[HSE06 hybrid DFT] diamond cubic silicon in Fd3̄m, No. 227, (110) face, H-passivated thin film, t = 13.6 Å: E_vac − E_VBM = 5.07 eV
[HSE06 hybrid DFT] boron phosphide, atomically thin sheet: E_vac − E_VBM = 5.45 eV